RPBE//rev-vdW-DF2 gives CH2CHC* + O* → CHCHC* + OH* on Ir(111) (remark: not checked against measurements) a reaction energy (each species adsorbed separately) of 0.40 eV.

HSE06 predicts that Cr at the Al position in α-Al2O3 (spin-polarized, total moment 4 μB at charge state -1 and 5 μB at charge state -2) (remark: such energies were too low in their lab check) has a vertical photoionization energy (electron release from charge -2) of 2.19 eV and a vertical emission energy if radiative (hole capture at charge -2) of 5.92 eV.